Crystal	Symmetry	Case	Method	Remark	Result
Sn$_3$S$_4$Te$_2$	#12	-	rVV10	-	formation energy -0.31 eV per atom
Sc$_4$Y$_2$AsS$_5$	#1	-	HSE06	-	calculated band gap 0.00 eV
SrCu4Ga4	I4/m	-	BLYP	doubtful: it includes the strain energy of another functional's geometry	formation energy -0.09 eV per atom
IrRhGe4	Fddd	-	PBEsol	-	density of states within about 0.4 eV of the Fermi level 0.400 states/eV per atom
2H-WS$_2$	-	point defect Zr$_{W}$, 1 in every 8 substituted	rVV10	-	substitution energy -0.71 eV
Mg2Ga2Al3	C2/m	(100) surface, 14.2 Å film	PBEsol	-	density of states within about 0.2 eV of the Fermi level 0.373 states/eV per atom
Al$_3$Ga$_2$BAs$_6$	#6	point defect In$_{Ga}$ (site 2 of 2), 1 in every 4 substituted	LDA	-	calculated widest gap near the Fermi level 0.375 eV; calculated gap between filled and empty levels 0.375 eV
Mo$_4$W$_4$Ta	-	(100) thin film, thickness: approx. 10 Å, indexing: ordered cell	PBEsol	-	density of states within about 0.2 eV of the Fermi level 0.870 states/eV per atom
In$_4$Pt$_3$Pd	#229	-	SevenNet-l3i5 (machine-learned potential)	-	volume 18.3 Å³ per atom
YScIn2N4	C2/m	-	HSE06	-	calculated widest gap near the Fermi level 2.154 eV; calculated gap between filled and empty levels 2.154 eV
Ni$_3$Ti$_2$Si$_4$ (110) surface	#64	thickness t = 7.0 Å	BEEF-vdW	-	work function 4.79 eV
TiHf$_2$Pb$_3$O$_9$	#156	neutral point defect Ti$_{Hf}$ (site 1 of 2), 30-atom supercell	r2SCAN	-	mean outward shift of the defect site's first shell of neighbours -0.066 Å; largest shift of a host atom 0.110 Å
Al$_8$Mn$_4$Y	#139	point defect Fe$_{Mn}$, 12.5% Fe-doped	PBEsol+DMFT	-	largest lasting moment of a d shell in the paramagnet 2.150 μB; largest instantaneous moment of a d shell 2.722 μB
Hf$_3$Te$_2$	#139	point defect Al$_{Hf}$ (10-fold site), 16.7% Al-doped	r2SCAN+rVV10	-	density of states within about 0.4 eV of the Fermi level 0.514 states/eV per atom
ScZr4Cu	P4/mmm	(110) surface, 8.9 Å film	HSE06	-	work function 3.45 eV
La3IrPd2Sn3	P-62m	(10-10) surface, 13.1 Å film	HSE06	-	density of states within about 0.2 eV of the Fermi level 0.314 states/eV per atom